{"formula": "TaZrCSi", "sg": "R3m", "case": "at p = 16 GPa", "xc": "PBE", "volumetric strain [%]": -7.532}
{"formula": "SnGe", "sg": "P63mc", "case": "at 1.5 GPa", "xc": "PBEsol", "volumetric strain [%]": -2.612}
{"formula": "KLiTe2", "sg": "P63/mmc", "case": "at 1.5 GPa", "xc": "PBEsol", "volumetric strain [%]": -6.978}
{"formula": "Mo4S7Se", "sg": "P3m1", "case": "at 2 GPa", "xc": "PBE+D3(BJ)", "volumetric strain [%]": -3.325}